Simulation summary

## lithium iron(III) pyrophosphate (LiFeP₂O₇) (#4)
r2SCAN+U results
splitting between the top valence band and the next same-spin band: 0.01 eV

## Cs₂La₂PaS₆ (#12)
r2SCAN+rVV10 results
splitting between the top valence band and the next same-spin band: 2.25 eV
energy offset to the valence-band maximum of the other spin channel: 2.30 eV

## RbLi₂OsCl₈ (#2)
r2SCAN+rVV10 results
splitting between the top valence band and the next same-spin band: 0.00 eV

## ZnZr2F11 (C2/c)
r2SCAN results
splitting between the top valence band and the next same-spin band: 0.00 eV
energy offset to the valence-band maximum of the other spin channel: 0.01 eV

## Na6MnBr8 (Fm-3m)
r2SCAN+U+rVV10 results
splitting between the top valence band and the next same-spin band: 0.08 eV

## CaCrTeO6 (P-31c)
r2SCAN results
splitting between the top valence band and the next same-spin band: 0.00 eV

## lithium nickel borate (LiNiBO₃) (#2)
r2SCAN+U results
splitting between the top valence band and the next same-spin band: 0.02 eV

## VTe (P4/nmm)
r2SCAN+rVV10 results
splitting between the top valence band and the next same-spin band: 0.87 eV